When CuRh2Al [Fm-3m, #225] is calculated with OFR2, the mean atomic volume is 12.9 Å^3/atom.